Computed values

Q: What does optB88-vdW//rev-vdW-DF2 give for CH2CHCCH adsorbed on Mo/Si-terminated tetragonal MoSi2(110) (remark: the same calculation in rev-vdW-DF2 missed its lab check)?
A: The adsorption energy ΔE_ads (exothermic negative) is -3.27 eV and the formation energy relative to CH4(g) and H2(g) is 3.53 eV.

Q: What does vdW-DF2 give for N2 on a distorted clean cubic TaN(100) surface (adsorbed without dissociation, 0.65/nm²) (remark: the same calculation in r2SCAN+rVV10 missed its lab check; may be bound too weakly, as the slab may not have reached its lower form; the thin slab distorts; the surface is metastable, as it has a lower form)?
A: The adsorbate binding energy Eb (more negative = stronger binding) is -0.09 eV.

Task: estimate the r2SCAN+rVV10 result for HF adsorbed on hydroxylated rutile SnO2(110), with 4.7 terminal OH and 4.7 bridging OH per nm² (coverage 0.78 per nm², intact) (remark: not checked against measurements; partly dissociated, with a bond stretched by over 18%; depends on the slab's thickness).
Answer: adsorbate binding energy Eb (more negative = stronger binding) -0.75 eV

Q: What does rev-vdW-DF2//r2SCAN+rVV10 give for Sn(NMe2)4 adsorbed on hydroxylated hexagonal La2O3(0001), with 10.0 OH per nm² (coverage 0.83 per nm², intact) (remark: not checked against measurements; one of several forms of this termination; the surface is metastable, as it has a lower form; a bond of the surface opens)?
A: The adsorbate binding energy Eb (more negative = stronger binding) is -1.13 eV.

Q: What does ωB97M-V//r2SCAN+rVV10 give for N2H4 adsorbed on α-cristobalite SiO2(101) with 2.4 OSiMe3 and 2.4 OH per nm² (coverage 0.61 per nm², intact) (remark: not checked against measurements; one of several forms of this termination)?
A: The adsorbate binding energy Eb (more negative = stronger binding) is -0.84 eV.

Task: estimate the RPBE-D3//r2SCAN+rVV10 result for hexafluorobutadiene adsorbed on fluorinated β-Ga2O3(010), with 2.9 terminal F and 8.7 bridging F per nm² (adsorbed without dissociation, 0.73/nm²) (remark: not checked against measurements; the surface is metastable, as it has a lower form).
Answer: adsorbate binding energy Eb (more negative = stronger binding) -0.33 eV

Task: estimate the RPA@PBEsol//r2SCAN+rVV10 result for AlCl3 adsorbed on fluorinated anatase TiO2(101), with 5.2 terminal F and 5.2 bridging F per nm² (coverage 0.86 per nm², intact) (remark: not checked against measurements; counts from the monomer, though the vapour can be largely dimers).
Answer: adsorbate binding energy Eb (more negative = stronger binding) -0.83 eV

Q: What does r2SCAN+rVV10//rev-vdW-DF2 give for adsorbed SiH4 on Mo(110) with preadsorbed F at 7.1 atoms/nm² (surface cell area 1.12 nm²) (remark: the same calculation in rev-vdW-DF2 missed its lab check on clean surfaces; the layer rearranges into a higher form than its reference, and a lower one may exist; an adsorbed state may be short-lived; it may split as it lands)?
A: The adsorption energy ΔE_ads (exothermic negative) is -2.52 eV and the adsorption energy penalty vs. the clean surface (positive = weaker binding) is 0.27 eV.

Q: What does r2SCAN+rVV10 give for XeF2 adsorbed on fluorinated monoclinic HfO2(001), with 7.6 bridging F per nm² (coverage 0.95 per nm², intact) (remark: not checked against measurements; one of several forms of this termination; the surface is metastable, as it has a lower form; at best metastable, as a reacted form is lower in r2SCAN+rVV10)?
A: The adsorbate binding energy Eb (more negative = stronger binding) is -1.07 eV.

Task: estimate the r2SCAN+rVV10 result for atomic oxygen on the bare Ru(0001) surface (at an adsorbate coverage of 0.99 per square nanometre) (remark: this method missed its lab check).
Answer: adsorbate binding energy Eb (more negative = stronger binding) -6.00 eV and adsorption energy relative to ½ O2 -3.17 eV

Q: What does HSE06-D3//r2SCAN+rVV10 give for HBr adsorbed on Ge(100)-(2×1), with one Cl on each dimer atom (coverage 0.78 per nm², intact) (remark: not checked against measurements)?
A: The adsorbate binding energy Eb (more negative = stronger binding) is -0.19 eV.

Q: What does RPBE-D3//r2SCAN+rVV10 give for SiMe2(NMe2)2 adsorbed on bare α-Al2O3(0001) (coverage 0.73 per nm², intact) (remark: not checked against measurements; at best metastable, as a reacted form is lower in r2SCAN+rVV10)?
A: The adsorbate binding energy Eb (more negative = stronger binding) is -2.33 eV.

Q: What does rev-vdW-DF2 give for HF/CoSi(100) with mixed Co/Si termination (remark: this method missed its lab check)?
A: The adsorption energy ΔE_ads (exothermic negative) is -0.27 eV.

Q: What does optB88-vdW//rev-vdW-DF2 give for Hacac adsorbed on Al/Sc-terminated Al3Sc(111) (Hacac: acetylacetone (enol)) (remark: the same calculation in rev-vdW-DF2 missed its lab check)?
A: The adsorption energy ΔE_ads (exothermic negative) is -1.81 eV and the formation energy (gas-phase references: CH4, H2O, H2) is 3.41 eV.

Q: What does rev-vdW-DF2//r2SCAN+rVV10 give for H2S on GaN(0001) with 0.75 Cl per top Ga atom (adsorbed without dissociation, 0.95/nm²) (remark: not checked against measurements; the slab has an unscreened polarization field; a bond of the surface opens)?
A: The adsorbate binding energy Eb (more negative = stronger binding) is -0.28 eV.

Q: What does rev-vdW-DF2//r2SCAN+rVV10 give for HfCl4 on clean Si0.5Ge0.5(100), p(2×2) reconstruction with asymmetric (buckled) dimers (adsorbed without dissociation, 0.82/nm²) (remark: the same calculation in r2SCAN+rVV10 missed its lab check; one random arrangement of the alloy)?
A: The adsorbate binding energy Eb (more negative = stronger binding) is -1.16 eV.

Q: What does RPBE//rev-vdW-DF2 give for surface-bound SiH3N(CH3)2 on IrSi (011) in the b < a < c axis setting, Si-terminated (remark: the same calculation in rev-vdW-DF2 missed its lab check; a pose with a barely broken bond is lower; some starts fell apart, so it may be short-lived)?
A: The adsorption energy ΔE_ads (exothermic negative) is -0.35 eV and the E_f (vs. CH4(g), NH3(g), SiH4(g), H2(g)) is 1.78 eV.

Task: estimate the r2SCAN+rVV10//rev-vdW-DF2 result for Rh(acac)(CO)2 adsorbed on Rh(111) precovered with 1.3 acac per nm² (1.57 nm² cell, acac: acetylacetonate) (remark: the same calculation in rev-vdW-DF2 missed its lab check on clean surfaces; the slab's lower magnetic state isn't used).
Answer: adsorption energy ΔE_ads (exothermic negative) -3.89 eV and adsorption energy penalty vs. the clean surface (positive = weaker binding) 0.06 eV

Task: estimate the vdW-DF2 result for Hf(OtBu)4 adsorbed on TiN(111), with a full layer of O in the places of the next N, and H on one O in three (adsorbed without dissociation, 0.62/nm²) (remark: not checked against measurements; an idealized termination; at best metastable, as a reacted form is lower in r2SCAN+rVV10).
Answer: adsorbate binding energy Eb (more negative = stronger binding) -0.96 eV

Q: What does optB88-vdW//rev-vdW-DF2 give for CH3NCH2/Ti5Si3(0001) with mixed Si/Ti termination (remark: the same calculation in rev-vdW-DF2 missed its lab check; the program warned about an electronic state)?
A: The adsorption energy ΔE_ads (exothermic negative) is -2.79 eV and the formation energy (gas-phase references: CH4, NH3, H2) is 0.26 eV.

Task: estimate the HSE06-D3//r2SCAN+rVV10 result for SiMe4 adsorbed on Si(100)-(2×1), with one F on each dimer atom (adsorbed without dissociation, 0.85/nm²) (remark: not checked against measurements).
Answer: adsorbate binding energy Eb (more negative = stronger binding) -0.31 eV

Q: What does HSE06-D3//r2SCAN+rVV10 give for W(CO)6 adsorbed on the bare a-InGaZnO4 surface (a = amorphous) (adsorbed without dissociation, 0.86/nm²) (remark: not checked against measurements; one small patch, and a learned potential made the glass; a bond of the surface opens)?
A: The adsorbate binding energy Eb (more negative = stronger binding) is -1.44 eV.

Q: What does optB88-vdW//rev-vdW-DF2 give for the CH2CH2CH2CH2CHCH ring adsorbed on Pt(111) (remark: the same calculation in rev-vdW-DF2 missed its lab check)?
A: The adsorption energy ΔE_ads (exothermic negative) is -1.52 eV and the formation energy relative to CH4(g) and H2(g) is 3.70 eV.

Task: estimate the rev-vdW-DF2//r2SCAN+rVV10 result for ZnEt2 adsorbed on bare bixbyite Y2O3(111) (coverage 0.52 per nm², intact) (remark: not checked against measurements).
Answer: adsorbate binding energy Eb (more negative = stronger binding) -1.44 eV